DFT results

At the GGA-PBEsol level, Ni3PdSi8 (space group No. 123) shows a DOS near EF (about ±0.4 eV) of 0.310 states/eV per atom.
According to DFT-LDA, GeSiCSn (space group No. 156) (at 2 GPa) has a DOS near EF (about ±0.2 eV) of 0.180 states/eV per atom.